DFT results

## monoclinic hafnium oxide (P21/c), Ca(Hf)–C(O), charge 0, spin 1, on the O site with 3 Hf at a mean 2.08 Å, about C1 symmetry, nucleus: Hf with 6 O at 2.10 to 2.17 Å and 1 C at 2.34 Å, 2.34 Å from the atom with the most spin
HSE06 results
net spin on the atom (in its Voronoi cell): 0.083 electrons
net s spin on the atom (in its PAW sphere): 0.003 electrons
net p spin on the atom (in its PAW sphere): 0.006 electrons
net d spin on the atom (in its PAW sphere): 0.059 electrons